We ran ωB97M-V//ωB97X-D3(BJ) on the gas-phase ion-pair formation e⁻ + GeH2(iPr) → GeH2⁻ + iPr⁺ + e⁻ (remark: not checked against measurements) and found that its thermochemical onset at 0 K is 8.02 eV. We ran PBE0-D3(BJ)//ωB97X-D3(BJ) on the SiFBr2⁺ + I + 2e⁻ channel in electron ionization of gaseous SiFBr2I (remark: not checked against measurements) and found that its thermochemical onset at 0 K is 11.07 eV. We ran ωB97M-V//ωB97X-D3(BJ) on the gas-phase dissociative ionization e⁻ + Hf(MeCp)(NMe2) → Hf(MeCp)⁺ + NMe2 + 2 e⁻ (remark: not checked against measurements; a ground state's spin is unsure; spin-contaminated) and found that its thermochemical onset at 0 K is 9.73 eV. When the gas-phase electron-impact dissociative ionization PbS + e⁻ → Pb⁺ + S + 2e⁻ is calculated with CCSD(T)//ωB97X-D3(BJ) (remark: not checked against measurements), the thermochemical onset at 0 K is 10.80 eV. When the gas-phase dissociative electron attachment e⁻ + ZrF4(CO) → ZrF3(CO) + F⁻ is calculated with r²SCAN-D4//ωB97X-D3(BJ) (remark: not checked against measurements), the thermochemical onset at 0 K is 2.91 eV. We ran B2GP-PLYP-D3(BJ)//ωB97X-D3(BJ) on the gas-phase dissociative electron attachment e⁻ + GeH3(OSiMe3) → GeH2(OSiMe3)⁻ + H (remark: not checked against measurements) and found that its thermochemical onset at 0 K is 1.58 eV. We ran ωB97M-V//ωB97X-D3(BJ) on the gas-phase dissociative ionization e⁻ + YCl3(OMe2) → YCl2(OMe2)⁺ + Cl + 2 e⁻ (remark: not checked against measurements) and found that its thermochemical onset at 0 K is 11.06 eV. We ran CCSD(T)//ωB97X-D3(BJ) on the reaction SnCl(NH2)2(g) + e⁻ → SnCl(NH2)⁻(g) + NH2(g) (remark: not checked against measurements) and found that its thermochemical onset at 0 K is 0.31 eV.